Simulation summary

(100)-oriented tetragonal CaRhSb₂ surface [No. 129], film thickness 6.5 Å by r2SCAN → surface formation energy 0.9 J m-2
tetragonal Co₂PtRh₁₂ [No. 87] by PBEsol+DMFT → largest long-lived d-shell local moment in the paramagnetic state 1.068 Bohr magnetons, maximum equal-time d-shell moment 1.780 Bohr magnetons, m*/m_band 1.615
tetragonal Cu₃Ni₄ [No. 139] by EAM (force field) → mean atomic volume 11 Å3/atom
alpha-tungstia [No. 129] by PBEsol (remark: doubtful: two programs disagree under PBEsol) → elastic constant C33 240.5 GPa, Poisson's ratio ν_H in the Hill approximation 0.273, isotropic aggregate V_P 6.813 km s⁻¹
Fe3NiSi4 [R3], neutral Ni vacancy, 32-atom cell, from the pure elements by r2SCAN → formation energy 1.2 eV
TiV2WN2 [Imm2], (100) surface, 7.9 Å film by HSE12 → WF 3.7 eV
trigonal GeS₃Se₃Sn₂ [No. 156], substitutional Sb on the Se site (site 2 of 3), 1 in every 12 substituted by SevenNet-l3i5+D3(BJ) (machine-learned potential) → substitution energy 0.7 eV
orthorhombic tungsten diarsenide (WAs₂) [No. 36], (010) surface, film thickness 17.6 Å by LDA → WF 5.0 eV